Calculated properties

SrBiO3 (R-3) by PBEsol+D3 => elastic constant C44 33.51 GPa, Poisson's ratio (Hill average) 0.327, longitudinal speed of sound in a polycrystal 4.598 km/s, transverse speed of sound in a polycrystal 2.332 km/s, elastic Debye temperature 309.4 K
IrTa4(101) surface (I4/m), 9.0 Å thick film by vdW-DF2 => work function 3.3 eV
Pt8Fe(110) surface (I4/mmm), 11.7 Å thick film by HSE06 (remark: doubtful: it includes the strain energy of another functional's geometry) => surface energy 2.0 J/m2
Ni5Ge (Cmmm) by HISS => calculated band gap 0.0 eV
GdTe3 (Cmcm), atomically thin sheet, 1-layer-thick film by rVV10 (remark: doubtful) => density of states within about 0.2 eV of the Fermi level 0.325 states/eV per atom, spin polarisation near the Fermi level -2.22 %
MoCaBa2O6(010) surface (C2/m), 8.8 Å thick film by r2SCAN => calculated band gap 2.2 eV
Ru4WV5 (P4/mmm) by PBEsol => calculated band gap 0.0 eV
AlNiRuMn (F-43m) by MACE-MPA-0 (machine-learned potential) => longitudinal speed of sound in a polycrystal 6.026 km/s, transverse speed of sound in a polycrystal 3.074 km/s, elastic Debye temperature 436.2 K
La2Ni2Ag (P4/mbm), (101) surface, 10.1 Å film by r2SCAN => surface energy 1.1 J/m2
Y4AgSeS2 (P2/m), Te substituting for S (site 2 of 2), 1 in 8 by PBEsol => substitution energy 1.9 eV
Ta7W5 (Cmmm), neutral W-on-Ta antisite (next to 8 Ta), 24-atom cell, W-rich by mBEEF (remark: doubtful: it includes the strain energy of another functional's geometry) => defect formation energy -0.2 eV
Al2Cu2NbTa (Amm2), neutral antisite Cu on the Al sublattice (Cu(Al)) (next to 2 Al, 4 Cu, 3 Nb and 3 Ta), periodic cell with 36 atoms by HLE17 => density of states within about 0.4 eV of the Fermi level 0.768 states/eV per atom
PbCd2ZnSe4 (Cm), (010) surface, 6.4 Å film by N12 => electron affinity 3.4 eV
Nb2ZrSi2C5 (P3m1), Al on the Si site (Al(Si)) (site 2 of 2), 1 out of 8 by PBEsol => substitution energy 0.3 eV
InGa2AlO6 (R-3), (11-20) surface, 10.3 Å film by LDA (remark: doubtful: it includes the strain energy of another functional's geometry) => surface energy 1.8 J/m2
VLiF6 (C2/m), neutral interstitial He atom (He(i)), supercell size: 32 atoms, reference: pure elements by PBEsol => defect formation energy 0.1 eV
Ga2Ta3N(001) surface (P4132), 5.2 Å thick film by PBEsol => density of states within about 0.2 eV of the Fermi level 0.727 states/eV per atom
Ta2AlC (R3m), neutral C vacancy, 28-atom cell by HISS => density of states within about 0.4 eV of the Fermi level 0.243 states/eV per atom
Pd3Al (I4/mcm), Pb substituting for Al, 1 in 8 by r2SCAN => lattice constant a 5.408 Å, lattice constant c 8.136 Å, mean distance from the doped site to its 8 nearest neighbours 2.738 Å, change in volume per atom 2.189 %
BiIn2Pt9 (P4/mmm), neutral antisite Bi on the In sublattice (Bi(In)), supercell size: 24 atoms, reference: pure elements by PBEsol => defect formation energy 1.7 eV
CoLaSb2(100) surface (P4/nmm), 10.9 Å thick film by HISS => calculated band gap 0.0 eV
Ti8C5 (R-3m), Rh on the Ti site (Rh(Ti)) (3-fold site), 1 out of 16 by r2SCAN => substitution energy 1.1 eV
Zr3PtPd2Zn3 (P-62m) by PBEsol => lowest optical phonon at the zone centre (negative if imaginary) 94.63 cm⁻¹
Al16Rh7Ti6 (Fm-3m), Cd on the Al site (Cd(Al)) (9-fold site), 1 out of 16 by LAK => density of states within about 0.4 eV of the Fermi level 0.566 states/eV per atom
Zn3IrHf4 (Pmmm), neutral interstitial N atom (N(i)), supercell size: 32 atoms, reference: pure elements by r2SCAN (remark: doubtful) => defect formation energy -1.9 eV
Ir3Ru (P4/mmm), Pd on the Ir site (Pd(Ir)) (next to 8 Ir and 4 Ru), 1 out of 24 by r2SCAN => substitution energy 0.6 eV
V6WMo (Amm2), neutral Mo vacancy, 32-atom cell by PBEsol => density of states within about 0.4 eV of the Fermi level 1.325 states/eV per atom
Fr3Sb (I4/mmm) by PBEsol => bulk modulus 12 GPa
MgCdZn2Te4 (P3m1) by vdW-DF2 => mean electron mass 0.08 m_e
In4PSb3 (R3m), (11-20) surface, 4.5 Å film by r2SCAN+D3(BJ) => electron affinity 3.6 eV
BiCuPd6 (P4/mmm), Pb on the Bi site (Pb(Bi)), 1 out of 4 by PBEsol => substitution energy 0.1 eV
GaInCu2O4 (P-3m1), neutral missing O atom (v(O)) (next to 1 Cu and 3 Ga), supercell size: 32 atoms, reference: pure elements by SevenNet-l3i5 (machine-learned potential) => defect formation energy 4.3 eV